DFT-r2SCAN predicts that a free-standing 0.78 nm thick (111) film of AlOs [Pm-3m] (9-layer slab, Al-terminated on both sides) (remark: not checked against measurements) has an excess energy with respect to bulk at 0 K with metallic aluminum as the reference for surplus atoms of 0.480 eV/atom and an excess energy per unit nominal surface area at 0 K with metallic aluminum as the reference for surplus atoms of 2.22 J/m².